Simulation summary

[r2SCAN+rVV10] tetragonal Ca2Y2S5 (#83): enthalpy of formation = -2.38 eV per atom
[r2SCAN] monoclinic RbCu2F5 (#15): enthalpy of formation = -2.15 eV per atom
[r2SCAN+U] hexagonal SrNiTeO6 (#173): enthalpy of formation = -1.61 eV per atom
[PBE] orthorhombic CsCuMn3S4 (#46): enthalpy of formation = -0.76 eV per atom
[r2SCAN] LaPd2P2 (I4/mmm): enthalpy of formation = -1.09 eV per atom
[rev-vdW-DF2] TlPb2SbTe4 (R3m): enthalpy of formation = -0.29 eV per atom
[r2SCAN+rVV10] Sb (Cmce): enthalpy of formation = 0.04 eV per atom [experimental value: Sb (amorphous, IV, explosive): formation enthalpy = 2.54 kcal/mol (298 K, relative to crystalline Sb III)]
[HSE06] orthorhombic Ag2SrGeO4 (#23): enthalpy of formation = -1.42 eV per atom
[r2SCAN] Zr3Au2Al (Fd-3m): enthalpy of formation = -0.52 eV per atom
[HSE06] WF3 (R-3c): enthalpy of formation = -2.13 eV per atom
[r2SCAN] rhombohedral Li4Ni3Cu9 (#155): enthalpy of formation = 0.02 eV per atom
[r2SCAN] orthorhombic ScPtSn (#62): enthalpy of formation = -1.03 eV per atom
[r2SCAN] orthorhombic NaSbO3 (#74): enthalpy of formation = -1.73 eV per atom
[r2SCAN+rVV10] CrVO4-type TiPO4 (Cmcm): enthalpy of formation = -2.83 eV per atom
[r2SCAN] PbO2 (Pnma): enthalpy of formation = -0.90 eV per atom [experimental value: PbO2 (P42/mnm): formation enthalpy = -274 kJ/mol (298 K)]
[PBE] tetragonal CsCr2S2 (#139): enthalpy of formation = -0.70 eV per atom
[r2SCAN+U] tetragonal Mn2O(SO4) (#141): enthalpy of formation = -1.84 eV per atom
[PBE] Hf2VW3 (R-3m): enthalpy of formation = -0.16 eV per atom
[PBE] BaCa2I3Br3 (P21/m): enthalpy of formation = -1.89 eV per atom
[r2SCAN] trigonal Cs2Tl7F9 (#143): enthalpy of formation = -2.06 eV per atom
[PBE] trigonal ZnF2 (#152): enthalpy of formation = -2.21 eV per atom [experimental value: ZnF2 (P42/mnm): formation enthalpy = -764.4 kJ/mol (298 K, fluorine bomb calorimetry)]
[PBE] MgPtSi (Pnma): enthalpy of formation = -0.72 eV per atom
[r2SCAN] monoclinic RhO(OH) (#14): enthalpy of formation = -1.02 eV per atom
[PBE] orthorhombic YIr2B2 (#70): enthalpy of formation = -0.74 eV per atom
[PBE] orthorhombic K2Mn3S4 (#72): enthalpy of formation = -0.94 eV per atom
[r2SCAN] tetragonal Mg2SiO4 (#122): enthalpy of formation = -3.02 eV per atom [experimental value: Mg2SiO4 (forsterite, Pnma): formation enthalpy = -2178.5 kJ/mol (298 K)]
[r2SCAN] AcAuSb (P63/mmc): enthalpy of formation = -1.08 eV per atom
[r2SCAN+U] Ba4Co3O7 (I-43m): enthalpy of formation = -2.06 eV per atom
[r2SCAN+U] tetragonal Cs3Fe4O8 (#81): enthalpy of formation = -1.66 eV per atom
[r2SCAN+rVV10] HgPt2Se3 (P-3m1): enthalpy of formation = -0.42 eV per atom
[r2SCAN+rVV10] monoclinic Na2MgSe2 (#14): enthalpy of formation = -1.36 eV per atom
[r2SCAN] orthorhombic Ti2MnSi2 (#71): enthalpy of formation = -0.67 eV per atom